First-principles data

IrRu3O8 (Cmmm, no. 65) by MACE-MPA-0 (machine-learned potential) => incompressibility 241 GPa
CdZnSe2 (P-4m2) by r2SCAN+D3(BJ) => energy relative to the P3m1 phase -15.78 meV atom⁻¹
CoCuAl2 (P4/mmm) by PBE => electronic density of states near the Fermi level (within about 0.2 eV) 0.355 states/eV per atom, mean magnitude of the group velocity on the Fermi surface 6.048 10⁵ m/s, electron spin polarization in an energy window around EF 4.06 %, largest on-site spin moment 0.543 Bohr magnetons
AsP, isolated sheet by LDA => ionisation energy 4.48 eV
HgAu (P6_3/mmc, no. 194), at the lattice parameters of AuSn by r2SCAN => calculated bandgap energy 0.00 eV
zinc-blende gallium bismide (F-43m, no. 216) by PBE => electronic density of states near the Fermi level (within about 0.2 eV) 0.123 states/eV per atom
ZnSn2SeTe2 (P-3m1, no. 164) by PBE (remark: doubtful) => electronic density of states near the Fermi level (within about 0.2 eV) 0.120 states/eV per atom
ErYHgCd (F-43m) by PBEsol => magnetization M 0.62 μB per atom
In2Ag (R3m, no. 160), under 1.5 GPa pressure by LDA => electronic density of states near the Fermi level (within about 0.2 eV) 0.355 states/eV per atom
tin(II) oxide, isolated sheet, uniaxial strain of +0.75% in the sheet plane, transverse to the shortest primitive vector by PBE => strain-induced change in total energy -0.005 meV atom⁻¹, uniaxial membrane stress (negative in compression) -0.015 N/m
Al2RhIr (P4/mmm, no. 123), -1% isotropic strain within the (001) plane by PET-OMat-S (machine-learned potential) => strain-induced change in total energy 2.475 meV atom⁻¹, average in-plane stress (tensile positive) -2.826 GPa
GaInNSb (P3m1, no. 156) by LDA (remark: doubtful) => mean magnitude of the group velocity on the Fermi surface 3.998 10⁵ m/s
AlInScN3 (P3m1, no. 156), +1.5% axial strain along [11-20] at fixed cross-section by PBEsol (remark: doubtful) => electron effective mass m* 0.57 m_0
H2CdO2 (P-3m1, no. 164), -0.5% isotropic strain within the (0001) plane by PBE+D3(BJ) => strain-induced change in total energy 0.281 meV atom⁻¹, average in-plane stress (tensile positive) -0.727 GPa
Al2Ga4P5As (Cm, no. 8), +2% isotropic strain within the (001) plane by PBEsol => electron effective mass m* 0.28 m_0
V3S4Se2 (P-3m1, no. 164) by rVV10 => magnetization M 0.24 μB per atom